Simulation summary

With HSE06 on r²SCAN geometries, we obtain for a Zn atom (with a share of the trapped electrons; neighbours O at 1.95 and 2.00 Å; nearest metal Zn at 2.37 Å; 4.43 Å from the defect) at interstitial H (charge -1; as a hydroxyl; nearest metals Zn at 2.4 Å, Zn at 2.5 Å, Zn at 2.7 Å, Zn at 2.8 Å and Zn at 2.8 Å) in amorphous indium zinc oxide with an atomic In:Zn ratio of 1:5 (remark: such values missed their lab check; a learned potential made the glass; it may ionize in a larger cell; metals trap two of the electrons, and in HSE06 such forms are almost never as stable as charge +1) a ⁶⁷Zn NMR quadrupolar coupling parameter C_Q of 42.3 MHz and a ηQ of 0.41.

Calculations on a Zn atom (bonded to 4 O; 2.10 Å from the defect) at an O vacancy with one H 3.3 Å away (charge -1; as H on metal; the missing O was bonded to 2 Ga and 1 Zn; the metals nearest to the vacant site are In at 1.5 Å, Ga at 1.8 Å, Zn at 2.1 Å, In at 3.2 Å and Ga at 3.3 Å) in amorphous InGaZnO_x (In/Ga/Zn molar ratio 1/2/1) with HSE06 on r²SCAN geometries (remark: such values missed their lab check; a learned potential made the glass; metals trap two of the electrons, and in HSE06 such forms are almost never as stable as charge +1) yield a ⁶⁷Zn NMR quadrupolar coupling parameter C_Q of -35.8 MHz.

Calculations on a Zn atom (bonded to 4 O; 3.80 Å from the defect) at interstitial H (charge +1; as a hydroxyl; nearest metals Zn at 2.4 Å, Zn at 2.6 Å, Zn at 3.1 Å, Ga at 3.1 Å and Zn at 3.1 Å) in amorphous Ga-Zn oxide (Ga:Zn = 1:5) with r2SCAN (remark: such values missed their lab check; a learned potential made the glass) yield a ⁶⁷Zn NMR quadrupolar coupling parameter C_Q of 16.3 MHz and a ηQ of 0.49.

Calculations on a Zn atom (bonded to 3 O; to 4 O without the defect; 1.77 Å from the defect) at an O vacancy with one H 4.1 Å away (charge -1; as H on metal; the missing O was bonded to 1 In and 3 Zn; the metals nearest to the vacant site are In at 1.4 Å, Zn at 1.8 Å, Zn at 2.1 Å, Zn at 2.7 Å and Zn at 3.3 Å) in amorphous indium zinc oxide with an atomic In:Zn ratio of 1:3 with HSE06 on r²SCAN geometries (remark: such values missed their lab check; a learned potential made the glass; it may ionize in a larger cell; metals trap two of the electrons, and in HSE06 such forms are almost never as stable as charge +1; the sign means little, as η is near 1) yield a ⁶⁷Zn NMR quadrupolar coupling parameter C_Q of -15.2 MHz.